{"compound": "RbBaTaS4(001) surface", "space_group": "Pnma", "system": "Ba termination above 2 S, from the bulk band edges", "method": "HSE06 hybrid DFT", "CBM depth below vacuum [eV]": 1.96}
{"compound": "La2Fe2S5(100) surface", "space_group": "Cmc2_1", "system": "La2Fe2S5 termination above La2Fe2S5, from the bulk band edges", "method": "r2SCAN meta-GGA", "CBM depth below vacuum [eV]": 3.63}